Q: What does r2SCAN+rVV10//rev-vdW-DF2 give for Al(CH3CH(CH2)CH3)3I adsorbed on Al/Cu-terminated θ-CuAl2(101) (remark: the same calculation in rev-vdW-DF2 missed its lab check)?
A: The reaction energy to form it from solid aluminum and gaseous CH4, HI and H2 is 5.97 eV.

Task: estimate the HSE06-D3(BJ)//r2SCAN+rVV10 result for the reaction O-H* + O-SiH2(NEt2)* → (O)2SiH2* + HNEt2 (later ligand exchange; following O-H* + SiH2(NEt2)2 → O-SiH2(NEt2)* + HNEt2; the grafted Si is bonded to one O of the surface) on Si(100)-(2×1), with one OH and one H on each dimer, and every OH on the same side of the row (1.18 nm² cell) (remark: its k-points omit Γ, so the gap may be too wide).
Answer: calculated thin-slab band gap including surface states before the reaction 1.99 eV, highest occupied level of the slab relative to the vacuum level before the reaction -4.84 eV, vacuum-aligned lowest empty level of the slab before the surface reaction -2.85 eV and calculated energy gap of the thin slab including surface states at the reaction's saddle point 1.94 eV

Task: estimate the PBEsol on HSE06 geometries result for the Ti_Si–P_Si pair in beta-silicon nitride (-2 charge state, S = 1/2, symmetry close to C1).
Answer: total spin-up minus spin-down population of the N atoms 0.14 electrons, total spin-up minus spin-down population of the P atoms 0.02 electrons, total spin-up minus spin-down population of the Si atoms 0.11 electrons and total spin-up minus spin-down population of the Ti atoms 0.73 electrons

Task: estimate the r²SCAN result for silver diffusing interstitially in hexagonal hafnium diboride [P6/mmm].
Answer: Ag magnetic moment in the lowest-energy configuration 0 μ_B, defect relaxation volume in the ground state 29.2 Å³, shortest Ag–B interatomic distance in the most stable configuration 2.06 Å and shortest Ag–Hf interatomic distance in the most stable configuration 2.64 Å

Task: estimate the r²SCAN result for an O atom (bonded to 1 In and 2 Ga; 3.76 Å from the defect) at an O vacancy (charge +2; the missing O was bonded to 4 In; nearest metals In at 2.2 Å, In at 2.5 Å, In at 2.6 Å, In at 2.7 Å and In at 3.1 Å) in amorphous In-Ga-Zn oxide (In:Ga:Zn = 3:1:1) (remark: such values missed their lab check; a learned potential made the glass).
Answer: electric quadrupole coupling constant C_Q of the O-17 nucleus 5.06 MHz and electric field gradient asymmetry parameter 0.35

Task: estimate the HSE06 result for the point defect Cr_C in cubic diamond (carbon) (charge -1, spin 1/2, about D2d symmetry, nucleus: C with 4 C at 1.53 to 1.55 Å, 3.91 Å from the atom with the most spin, mean of 4 alike).
Answer: A(¹³C) principal value (smallest in magnitude) 0.58 MHz, A(¹³C) principal value (second largest in magnitude) 0.64 MHz, ¹³C hyperfine principal value Azz (largest in magnitude) 1.85 MHz and core spin-polarisation contribution to the ¹³C Fermi contact term -0.09 MHz

Q: What does r²SCAN give for aluminum vacancy near the Al2O3/Al0.25Ga0.75N(0001) interface (4.1 Å inside Al0.25Ga0.75N from its N-polar (000-1) interface with Al2O3 (interface 2), bonded to 4 N) (remark: one site in one model; the defect moves or rebonds away from this site; not converged with the cell's size; the same calculation in HSE06 missed its lab check)?
A: The defect effective U parameter centered on charge state +3 is 0.77 eV.

Task: estimate the r2SCAN on r2SCAN+rVV10 geometries result for the reaction Nb-O + HF → Nb-F + H-O of one molecule with one Nb-O bond in vitreous Nb2O5 (a single typical 1.83 Å bond between the attacked Nb (bound to 5 O) and the leaving O (bound to 2 Nb, bond angle 136°)) (remark: barely checked against measurements; a learned potential made the glass; other bonds change too; probably about 0.2 eV too low, to judge by coupled cluster on molecules; the search is unsure in glasses with a metal; the attacked bond doesn't fully break; a higher saddle may lie on the way).
Answer: transition-state energy relative to the gas-phase molecule and pristine glass 0.54 eV and reaction barrier measured from the molecule's most stable state beside the bond 0.96 eV

Q: What does HSE06 give for the Sn_Si–Hf_Si pair in low quartz (silicon dioxide) (charge -1, spin 1/2, about C1 symmetry, nucleus: O with 1 Si at 1.59 Å and 1 Sn at 2.06 Å, 2.06 Å from the atom with the most spin) (remark: a lower, rearranged state exists)?
A: The principal component of A(¹⁷O) with the smallest absolute value is -67.3 MHz, the intermediate-magnitude principal value of the ¹⁷O hyperfine tensor is -67.8 MHz, the largest-magnitude principal value of the ¹⁷O hyperfine tensor is -154 MHz and the core-polarization contribution to the ¹⁷O isotropic hyperfine coupling constant is 23.2 MHz.

Q: What does r²SCAN give for an In atom (bonded to 6 O; 3.85 Å from the defect) at an O vacancy (charge +2; the missing O was bonded to 2 In and 1 Zn; nearest metals In at 2.3 Å, In at 2.5 Å, Zn at 2.8 Å, Ga at 2.9 Å and Ga at 3.0 Å) in amorphous InGaZnO_x (In/Ga/Zn molar ratio 2/1/3) (remark: not checked against measurements; a learned potential made the glass; without the cell's charged background, about 0.2 eV higher per unit of positive charge; with the core hole its sign may differ)?
A: The In 1s XPS binding energy shift (initial-state approximation) referenced to the mean of all In sites in the defect-free film is -0.13 eV and the defect-induced initial-state shift in the In 1s binding energy of the same atom is -0.37 eV.

Q: What does r²SCAN give for an H atom (neighbours Ga at 1.63 Å (which has 3 O), In at 2.22 Å (4 O), In at 2.31 Å (5 O); nearest O at 2.68 and 2.71 Å) at an O vacancy holding one H (charge +1; as H on metal; the missing O was bonded to 2 In and 2 Ga; nearest metals Ga at 1.9 Å, In at 2.1 Å, In at 2.3 Å, Ga at 2.5 Å and Ga at 3.7 Å) in amorphous indium gallium oxide with an atomic In:Ga ratio of 1:2 (remark: such values missed their lab check, which had only other elements; a learned potential made the glass; the structure isn't a minimum in HSE06)?
A: The quadrupolar coupling C_Q(²H) is 0.063 MHz and the electric field gradient asymmetry parameter is 0.33.

Task: estimate the r²SCAN result for H at an interstitial site in amorphous In-Sn-Zn oxide (In:Sn:Zn = 3:1:2 at. ratio) (mean over samples, EF = E_CBM, vs. ½H2) (remark: a learned potential made the glass; the activation energy is too high, to judge by measurements on In-Ga-Zn oxides).
Answer: formation plus migration energy for long-range diffusion, from the lowest-energy site, charge state +1 -0.30 eV